| formula | symmetry | system | method | remark | result |
|---|---|---|---|---|---|
| V2CN | P4/mmm | - | LDA | - | DOS within ~0.2 eV of E<sub>F</sub> 0.610 states/eV per atom; average band velocity magnitude at E<sub>F</sub> 4.798 10⁵ m/s |
| Ba<sub>2</sub>O<sub>6</sub>SnTi | Fm-3m | - | r²SCAN | - | average volume per atom 13.4 A^3/atom |
| Y3Au2 | P4/mbm | (100) surface, 4.0 Å film | LDA | doubtful: it includes the strain energy of another functional's geometry | γ<sub>surf</sub> 1.38 J m⁻² |
| AlCl3 | C2/m | sheet, 2 layers | r2SCAN+rVV10 | - | E<sub>vac</sub> − E<sub>VBM</sub> 8.20 eV |
| N<sub>6</sub>NbTi<sub>5</sub> | C2/m | neutral Nb on the Ti site (Nb<sub>Ti</sub>) (site 1 of 3), 36 atoms/cell | PBEsol | - | mean radial displacement of the defect's first coordination shell (positive outward) 0.044 angstrom; maximum host-atom displacement Δr<sub>max</sub> 0.059 angstrom |
| TaWN2 | Cm | (010) surface, 7.6 Å film | PET-OMat-S (machine-learned potential) | - | γ<sub>surf</sub> 1.25 J m⁻² |
| (0001)-oriented Pb<sub>2</sub>W surface | P6<sub>2</sub>22 | film 10.2 angstroms in thickness | PET-OMAD-S (machine-learned potential) | - | γ<sub>surf</sub> 0.53 J m⁻² |
| CaLi<sub>2</sub> | - | film, in (10-10) orientation,, approx. thickness 11 Å, Ba instead of the outermost Ca | PBE | - | WF 2.15 eV |
| Ti2TaVGe4Si4 | C222 | - | r²SCAN | - | mean bond length at the V site for 10-fold coordination 2.688 angstrom |
| InAl3N4 | P3m1 | neutral Al vacancy (site 1 of 3), 32-atom cell, from the pure elements | r2SCAN+D3(BJ) | doubtful: it includes the strain energy of another functional's geometry | formation energy 8.79 eV |
| (110)-oriented CoRu<sub>2</sub>Sn surface | Fm-3m | film 4.3 angstroms in thickness | PBE | - | magnetic moment 0.64 μB/atom |
| (100)-oriented ordered Ge<sub>0.5</sub>Si<sub>0.5</sub>O<sub>2</sub> surface | Cmmm | film 15.2 angstroms in thickness | r²SCAN | - | CBM depth below vacuum 4.79 eV |